Calculated properties

Formula, Case, Method, Remark, Result
W substituting for Al at the coincidence interface of Al-terminated θ-CuAl2(001) with Ti(0001), "substituting for Al 1.3 Å from the interface plane, one solute atom per 1.08 nm², matched at 3:15 surface cells, rotated by 15°, Ti strained by 0.1% and -3.6%", r2SCAN meta-GGA, "not checked against measurements; an idealized interface, with no sites tried inside the Ti; the partner has distorted; the host has moments that may be an artifact; the interface was relaxed in a higher electronic state", E_seg relative to a substitutional site in bulk CuAl₂ (negative if bound) -0.86 eV
In substituting for Cu at the (211) twin boundary in θ-CuAl₂, one solute atom per 0.74 nm², r2SCAN meta-GGA, "not checked against measurements; a lower, rearranged form isn't counted", "lowest segregation energy, referenced to a substitutional site in bulk CuAl₂ (negative values favour segregation) -0.41 eV"